First-principles data

1. atomic I adsorbed on Al-terminated Al3Ti(110) precovered with 5.7 Al(CH3) per nm², 1.4 nm² cell: rev-vdW-DF2 (remark: this method missed its lab check on clean surfaces; the layer has a lower arrangement that the search missed; the search may have missed a lower arrangement of the layer) E_ad (negative = bound) -2.77 eV, ΔΔE_ads vs. clean surface (positive = weaker binding) -0.06 eV
2. CH3CH2I adsorbed on (0001)-oriented ruthenium after prior adsorption of 1.9 C₅H₅ groups per nm², 1.59 nm² cell: optB88-vdW//rev-vdW-DF2 (remark: the same calculation in rev-vdW-DF2 missed its lab check on clean surfaces) E_ad (negative = bound) -1.26 eV
3. BH3 adsorbed on Mo(321) precovered with 3.0 (CH3)3CN per nm², 1.67 nm² cell: r2SCAN+rVV10//rev-vdW-DF2 (remark: the same calculation in rev-vdW-DF2 missed its lab check on clean surfaces; the layer rearranges into a lower form than its reference; the search may have missed a lower arrangement of the layer) E_ad (negative = bound) -3.37 eV
4. Co(tmeda)Cl2 adsorbed on Si-terminated CoSi2(111) precovered with 6.1 I per nm², 1.49 nm² cell, tmeda: tetramethylethylenediamine: RPBE//rev-vdW-DF2 (remark: the same calculation in rev-vdW-DF2 missed its lab check on clean surfaces; an adsorbed state may be short-lived) E_ad (negative = bound) 0.95 eV